Computed values

With DFT (PBE), we obtain for PbSnBi$_2$ [R3m] an average electron speed at the Fermi level of 3.259 10⁵ m/s.
Calculations on ZrNbN2 [I41/amd] (+3% biaxial strain in the (001) plane, other dimensions held) with optB88-vdW yield a Fermi-level density of states of 0.483 states/eV per atom.